Calculations on a neutral W vacancy in Ag2W2O7 in P-1 (site 2i at 0.23 0.25 0.72, W-rich) with r2SCAN meta-GGA yield a formation energy without structural relaxation of 17.31 eV.
Calculations on Ba2InGaS5 in Cmc21, no. 36 with r2SCAN+rVV10 yield an RMS atomic displacement (Ga, a axis, 298 K) of 0.105 angstrom, a b-axis RMS displacement of Ga at 298 K of 0.106 angstrom, a root-mean-square displacement of gallium along the c axis at 298 K of 0.111 angstrom, an RMS atomic displacement (S, a axis, 298 K) of 0.103 angstrom, a b-axis RMS displacement of S at 298 K of 0.123 angstrom and a root-mean-square displacement of sulfur along the c axis at 298 K of 0.108 angstrom.
With r2SCAN meta-GGA, we obtain for Ca2AuIn3 in Pmm2, no. 25 an electric field gradient (EFG) V_zz at gold nuclei of 38.7 ×10²¹ V/m², an EFG asymmetry (Au) of 0.09, a size of the Au NMR quadrupolar coupling C_Q of 511 MHz and a max. NQR freq. (Au) of 256 MHz.
Calculations on the 193Ir Mössbauer spectrum of CaIrGe2 in Immm, no. 71 with r2SCAN meta-GGA yield a Mössbauer quadrupole splitting of iridium of -3.51 mm/s, an electric field gradient (EFG) V_zz at iridium nuclei of -22.0 ×10²¹ V/m² and an EFG asymmetry (Ir) of 0.45.